polar orthorhombic Hf$_{0.25}$Zr$_{0.75}$O$_{2}$ (space group 29) with a cation-site Ti fraction of 6.25%, zero pressure, single Zr$_{23}$Hf$_{7}$Ti$_{2}$O$_{64}$ SQS realization, uniform (no nucleation or domain walls) switching through the tetragonal phase
functional: DFT-LDA
remark: not checked against measurements
switching barrier: 45.1 meV per formula unit
energy of the reversed state relative to the start, with the dopants left in place: 2.4 meV per formula unit
spontaneous polarization (half the charge switched along c): 57.0 μC/cm²